Task: estimate the scalar-relativistic PBE0 result for an isolated pair of neutral Ne and Sc atoms (lowest electronic state found, relative to the separate atoms) (remark: not checked against measurements).
Answer: interaction potential at an internuclear distance of 0.9 Å 69.58 eV, interaction potential at an internuclear distance of 1 Å 47.33 eV, interaction potential at an internuclear distance of 1.1 Å 31.95 eV, interaction potential at an internuclear distance of 1.2 Å 21.12 eV, interaction potential at an internuclear distance of 1.3 Å 13.71 eV and interaction potential at an internuclear distance of 1.4 Å 8.797 eV

Q: What does scalar-relativistic r²SCAN give for an isolated system of one neutral germanium atom and one neutral bismuth atom (lowest-energy state found, with respect to the isolated atoms) (remark: not checked against measurements)?
A: The interaction potential at an internuclear distance of 0.35 Å is 9171.3 eV, the interaction potential at an internuclear distance of 0.4 Å is 6339.2 eV, the interaction potential at an internuclear distance of 0.45 Å is 4485.0 eV, the interaction potential at an internuclear distance of 0.5 Å is 3201.9 eV, the interaction potential at an internuclear distance of 0.6 Å is 1707.8 eV and the interaction potential at an internuclear distance of 0.7 Å is 984.2 eV.

Q: What does scalar-relativistic PBE0 give for an isolated pair of neutral Ar and Pb atoms (lowest electronic state found, relative to the separate atoms) (remark: not checked against measurements)?
A: The interaction potential at an internuclear distance of 0.3 Å is 8546.4 eV, the interaction potential at an internuclear distance of 0.35 Å is 5771.5 eV, the interaction potential at an internuclear distance of 0.4 Å is 4009.2 eV, the interaction potential at an internuclear distance of 0.45 Å is 2855.1 eV, the interaction potential at an internuclear distance of 0.5 Å is 2087.7 eV and the interaction potential at an internuclear distance of 0.6 Å is 1196.2 eV.

Task: estimate the scalar-relativistic CCSD(T) result for an isolated system of one neutral niobium atom and one neutral molybdenum atom (lowest-energy state found, with respect to the isolated atoms) (remark: not checked against measurements).
Answer: interaction potential at an internuclear distance of 0.45 Å 3507.2 eV, interaction potential at an internuclear distance of 0.5 Å 2516.3 eV, interaction potential at an internuclear distance of 0.6 Å 1408.3 eV, interaction potential at an internuclear distance of 0.7 Å 843.2 eV, interaction potential at an internuclear distance of 0.8 Å 510.8 eV and interaction potential at an internuclear distance of 0.9 Å 304.3 eV

Task: estimate the scalar-relativistic PBE0 result for an isolated pair of neutral Be and Mo atoms (lowest electronic state found, relative to the separate atoms) (remark: not checked against measurements).
Answer: interaction potential at an internuclear distance of 0.1 Å 11416.6 eV, interaction potential at an internuclear distance of 0.125 Å 7863.5 eV, interaction potential at an internuclear distance of 0.15 Å 5682.9 eV, interaction potential at an internuclear distance of 0.2 Å 3318.8 eV, interaction potential at an internuclear distance of 0.25 Å 2156.7 eV and interaction potential at an internuclear distance of 0.3 Å 1471.4 eV

Q: What does scalar-relativistic MP2 give for an isolated system of one neutral fluorine atom and one neutral chlorine atom (lowest-energy state found, with respect to the isolated atoms) (remark: not checked against measurements)?
A: The interaction potential at an internuclear distance of 1.4 Å is -1.700 eV and the interaction potential at an internuclear distance of 1.5 Å is -2.562 eV.

Q: What does scalar-relativistic ωB97M-V give for an isolated pair of neutral K and Zr atoms (lowest electronic state found, relative to the separate atoms) (remark: not checked against measurements)?
A: The interaction potential at an internuclear distance of 0.25 Å is 8208.2 eV, the interaction potential at an internuclear distance of 0.3 Å is 5404.7 eV, the interaction potential at an internuclear distance of 0.35 Å is 3772.7 eV, the interaction potential at an internuclear distance of 0.4 Å is 2636.0 eV, the interaction potential at an internuclear distance of 0.45 Å is 1873.7 eV and the interaction potential at an internuclear distance of 0.5 Å is 1375.8 eV.

Q: What does scalar-relativistic PBE0 give for an isolated system of one neutral titanium atom and one neutral osmium atom (lowest-energy state found, with respect to the isolated atoms) (remark: not checked against measurements; lacks spin-orbit coupling, which matters here)?
A: The interaction potential at an internuclear distance of 1.6 Å is -1.509 eV and the interaction potential at an internuclear distance of 1.8 Å is -4.143 eV.